| formula | space group | functional | energy of formation [eV/atom] |
|---|---|---|---|
| beryllium chromate | F-43m | r2SCAN+U | -2.0 |
| ScNiP | Pnma | PBE | -1.2 |
| Cs2TlSrBr5 | I4/mcm | r2SCAN | -1.8 |
| RbAgTa2O6 | R3 | r2SCAN | -2.5 |